Simulation summary

zincblende boron phosphide, Co at the B position (Co_B), each chemical potential set to the energy per atom of the pure element by r2SCAN with HSE06 band edges (remark: not checked against measurements) -> defect formation enthalpy with the Fermi energy at midgap 2.80 eV, preferred defect charge q with the electron chemical potential at mid-gap 0.00 e
interstitial S in the subsurface of Al/Ni-terminated NiAl(110), S coverage of 1.4 atoms/nm², most favorable site 2.15 to 4.3 Å beneath the surface by r2SCAN+rVV10 on rescaled rev-vdW-DF2 geometries (remark: the same calculation in rev-vdW-DF2 missed its lab check on pure metals; a whole plane shifted sideways, so it may depend on the slab's size; metastable, as a structure with a displaced host atom lies lower) -> absorption energy E_abs (S from gaseous H2S minus H2, negative values exothermic) 3.66 eV, relative energy vs. surface S 5.43 eV
hydroxylated wurtzite ZnO(0001) with 5.6 bridging OH/nm², reaction O-H* + SiH2Cl2 → O-SiH2Cl* + HCl (first ligand exchange), 1.08 nm² surface cell by ωB97M-V//r2SCAN+rVV10 (remark: r2SCAN+rVV10 missed its lab check on barriers; a more strongly bound state lies off this path; the polar slab has an unscreened field; the products lie above the transition state; the saddle covers only part of the step) -> transition-state energy relative to the adsorbed state 0.41 eV
α-Al2O3(0001) slab with a fluorinated surface holding 15.3 F per nm², reaction Al(OH)* + F* + H2O(g) → Al(OH)2* + HF(g) at a top Al atom (originally bonded to 3 O and 3 F), 1.37 nm² surface cell by RPBE//r2SCAN+rVV10 (remark: not checked against measurements) -> ligand uptake energy (negative = exothermic) 0.43 eV
amorphous hydrogenated silicon carbide (a-SiC:H) containing 42 at.% hydrogen (Si40C44H60 model), reaction Si-H + HF → Si-F + H2 of one molecule with one Si-H bond, for a single site chosen for its low-energy product, bond length 1.5 Å, the Si under attack bound to 1 H and 3 C and the departing H to 1 Si by r2SCAN+rVV10 (remark: this method missed its lab check on reaction energies; the glass is a bond-switching model) -> ΔG of reaction with the byproduct outgassed at 25 °C, 1 bar per gas -1.60 eV, ΔG of reaction with the byproduct outgassed at 400 °C, 1 bar per gas -1.52 eV, ΔG of reaction with the byproduct outgassed at 900 °C, 1 bar per gas -1.44 eV
N2* → 2 N* on NH-precovered Mo(110) (7.1 NH/nm²), surface cell area 1.12 nm² by r2SCAN+rVV10//rev-vdW-DF2 (remark: not checked against measurements; the layer has a lower arrangement that the search missed; the search may have missed a lower arrangement of the layer) -> ΔE of reaction with adsorbates at infinite separation -2.29 eV
reaction Pt(CH3)2(cod)(g) + 1/2 Si2H6(g) → PtSi(s) + 5 C2H2(g) + 11/2 H2(g), cod: 1,5-cyclooctadiene by CCSD(T) with measured sublimation enthalpies and rev-vdW-DF2's formation energy of the solid -> 298 K reaction enthalpy 8.91 eV
wurtzite-structure AlN with 16.7% of its cation sites occupied by La, (0001) growth plane, +3% biaxial strain, disorder represented by a single quasi-random Al40La8N48 supercell by PBEsol (remark: the same calculation in r2SCAN+rVV10 missed its lab check) -> high-frequency dielectric constant perpendicular to the c axis 5.68, εzz^∞ (z ∥ c) 5.78
a-In-Zn-O (cation ratio In:Zn = 1:2), Zn atom (with a share of the trapped electrons; neighbours O at 1.99, 2.06 and 2.18 Å; nearest metal Zn at 2.65 Å; 3.79 Å from the defect) at interstitial H (charge -1; as a hydroxyl; nearest metals Zn at 2.4 Å, In at 2.4 Å, In at 2.8 Å, Zn at 3.0 Å and In at 3.0 Å) by HSE06 on r2SCAN geometries (remark: such values missed their lab check; a learned potential made the glass; it may ionize in a larger cell; metals trap two of the electrons, and in HSE06 such forms are almost never as stable as charge +1) -> ⁶⁷Zn quadrupole coupling constant (C_Q) -16.3 MHz, η (EFG) 0.85
BaRhGe3 (space group I4mm), r2SCAN structure by PBEsol + Boltzmann transport with a constant mean free path (remark: not checked against measurements) -> transverse Lorentz-force magnetoresistance Δρ/ρ (mean over three axes, B × MFP = 100 T nm) 1.1 %, transverse Lorentz-force magnetoresistance Δρ/ρ (mean over three axes, B × MFP = 1000 T nm) 29 %, relative resistivity change from orbital motion in a longitudinal magnetic field, averaged over three axes at Bℓ = 100 T nm 0.46 %, relative resistivity change from orbital motion in a longitudinal magnetic field, averaged over three axes at Bℓ = 1000 T nm 12 %
water-induced splitting of the Si–N linkage of Si(OH)3-NH2 (a molecular model of silicon nitride) in aqueous media, in neat water with 6 additional explicit waters, associative route by PBE0-D3(BJ)/SMD//B3LYP-D4 (remark: this method missed its lab check; the change with temperature is unreliable; ωB97M-V's Si-N barriers are far below those from measured etch rates) -> log10(k_Eyring/s⁻¹) per bond at 80 °C in pure water 5.4, log10(k_Eyring/s⁻¹) per bond at 160 °C in pure water 4.9
W single atom + V_Se(top) in free-standing 1H-MoSe2 monolayer by HSE06+rVV10 on r2SCAN+rVV10 geometries (remark: the same calculation in r2SCAN+rVV10 missed its lab check) -> transition-state energy relative to the isolated atom, for passage through the sheet -1.37 eV, energy of the penetration transition state referenced to the adatom on the pristine sheet 0.19 eV